DFT results

compound	space group	case	theory	remark	Hf-177 isotropic HFCC [MHz]	dipolar ¹⁷⁷Hf hyperfine coupling constant T (A∥ = a_iso + 2T) [MHz]
HfSiO4	I41/amd	Si on Hf's site next to Y on Hf's site, charge -2, spin 1/2, about C1 symmetry, nucleus: Hf with 8 O at 2.03 to 2.31 Å, 3.45 Å from the atom with the most spin	PBEsol on HSE06 geometries	the isotropic part lacks core polarization	-1.37	-0.06
monoclinic HfO2	P21/c	defect pair of silicon incorporated on the hafnium sublattice and titanium incorporated on the hafnium sublattice, charge +1, spin 1/2, about C1 symmetry, nucleus: Hf with 7 O at 2.01 to 2.35 Å, 2.35 Å from the atom with the most spin	DD-PBE0 on HSE06 geometries	a lower, rearranged state exists; the isotropic part lacks core polarization	-21.3	-0.93
ordered Hf0.5Zr0.5O2	Pc	defect pair of magnesium incorporated on the hafnium sublattice and tungsten incorporated on the hafnium sublattice, polar orthorhombic phase, Hf and Zr in alternate (001) planes, charge -1, spin 1/2, about C1 symmetry, nucleus: Hf with 7 O at 2.03 to 2.26 Å, 3.81 Å from the atom with the most spin	DD-PBE0 on HSE06 geometries	hardly checked against measurements for such a metal; the isotropic part lacks core polarization	3.50	0.35
alpha-Al2O3	R-3c	defect pair of hafnium incorporated on the aluminum sublattice and the hydrogen interstitial, charge +1, spin 1/2, about C1 symmetry, nucleus: Hf with 1 H at 1.92 Å and 6 O at 1.99 to 2.11 Å, part of the defect, 1.92 Å from the atom with the most spin	r2SCAN on HSE06 geometries	this charge is never the stable one; the isotropic part lacks core polarization	49.5	14.9
beta-Si3N4	-	defect pair of boron incorporated on the silicon sublattice and hafnium incorporated on the silicon sublattice, charge 0, spin 1/2, about Cs symmetry, nucleus: Hf with 5 N at 1.97 to 2.62 Å, part of the defect, 2.04 Å from the atom with the most spin	PBEsol on HSE06 geometries	the isotropic part lacks core polarization	-18.1	3.88
AlN	-	defect pair of hafnium incorporated on the aluminum sublattice and yttrium incorporated on the aluminum sublattice, charge -1, spin 1, about Cs symmetry, nucleus: Hf with 5 N at 2.08 to 2.85 Å, part of the defect and with the most spin	DD-PBE0 on HSE06 geometries	hardly checked against measurements for such a metal; the orbital term is left out, and may be large; the isotropic part lacks core polarization	63.9	-7.68
C-type Y2O3	-	defect pair of fluorine incorporated on the oxygen sublattice and hafnium incorporated on the yttrium sublattice, charge -2, spin 1, on the Y site with 6 O at a mean 2.28 Å, about C1 symmetry, nucleus: Hf with 5 O at 2.09 to 2.24 Å, part of the defect, 3.72 Å from the atom with the most spin	PBEsol on HSE06 geometries	hardly checked against measurements for such a metal; the isotropic part lacks core polarization	-0.50	4.19